Computed values

* NpAsS in P4/nmm, #129: r2SCAN+SOC DOS near E_F (about ±0.2 eV) 0.668 states/eV per atom, largest on-site spin moment 3.524 μ_B, largest absolute orbital contribution to an atom's magnetic moment 1.412 μ_B
* Ti₆Pb₂O in P3̄m1, #164: PBEsol+DMFT largest persistent d-electron local moment in the paramagnet 0.302 μ_B, maximum equal-time d-shell moment 1.674 μ_B, quasiparticle mass enhancement factor m*/m_b 1.374
* URhGa₅ in P4/mmm, #123: DFT (r2SCAN) DOS near E_F (about ±0.2 eV) 0.471 states/eV per atom
* PaRu₂In in Fm3̄m, #225, (001) in-plane biaxial strain of -0.8%: DFT-PBEsol energy relative to the unstrained structure -0.018 meV atom⁻¹, mean biaxial stress (tension positive) -0.152 GPa
* alpha-Bi2SeO5 in Aem2, +3% biaxial strain in the (010) plane: r2SCAN+D3(BJ) longest center-to-vertex distance in the Se coordination polyhedron 1.720 angstrom, strain perpendicular to the (010) plane -2.043 %
* Si2C3 in R3m: DFT (r2SCAN) DOS near E_F (about ±0.2 eV) 0.121 states/eV per atom
* Ba₂HgAs₂ in Cmc2₁, #36: hybrid DFT (HSE06) longest center-to-vertex distance in the Ba coordination polyhedron 3.485 angstrom
* Sr₃Zn₄Si₂ in C2/m, #12, (001) in-plane biaxial strain of +2.25%: DFT (r2SCAN) DOS near E_F (about ±0.2 eV) 0.432 states/eV per atom, energy relative to the unstrained structure 7.308 meV atom⁻¹, mean biaxial stress (tension positive) 2.248 GPa
* RhSiS in P21/c: DFT (r2SCAN) average Si-site bond length (4 nearest neighbors) 2.378 angstrom
* PbSi5CGe5 in P3m1: hybrid DFT (HSE06) (remark: doubtful: it includes the strain energy of another functional's geometry) E_form 0.34 eV atom⁻¹
* LaFe₂Ge in P6₃/mmc, #194: hybrid DFT (HSE06) (remark: doubtful: the cell isn't fully relaxed) E_form -0.17 eV atom⁻¹
* AuAgCl₆ in P312, #149, (0001) in-plane biaxial strain of +1.5%: DFT (r2SCAN) volume 24.0 A^3/atom